1. Ga_i near the amorphous SiO2/amorphous InGaZnO4 interface, model 2, depth of 2.3 Å in amorphous SiO2 from interface 2, 5 O neighbor(s) in charge state +3, 1 O neighbor(s) in charge state +1: hybrid DFT (HSE06) (remark: one site in one model; one charge is only metastable; not converged with the cell's size; an unsure charge correction; its depth differs with its charge; this method missed its lab check; includes rebonding) vertical transition level relative to the a-InGaZnO4 valence band maximum, q = +2 → +3 0.28 eV, reorganization energy in the final charge state, q = +2 → +3 3.67 eV, ΔQ = (Σ mi ΔR_i²)^½ between charge states +3 and +2 27.5 amu^½ Å
2. N_O near the a-Al2O3/a-InGaZnO4 interface, 1.8 Å deep in the a-InGaZnO4 layer measured from interface 2, bonded to 2 In and 2 Zn: hybrid DFT (HSE06) (remark: one site in one model; a metastable level; this method missed its lab check; includes rebonding) vertical transition level relative to the a-InGaZnO4 valence band maximum, q = 0 → -1 3.23 eV, reorganization energy in the final charge state, q = 0 → -1 1.62 eV, vertical transition level relative to the a-InGaZnO4 valence band maximum, q = -1 → 0 0.34 eV, reorganization energy in the final charge state, q = -1 → 0 1.27 eV, ΔQ = (Σ mi ΔR_i²)^½ between charge states 0 and -1 6.7 amu^½ Å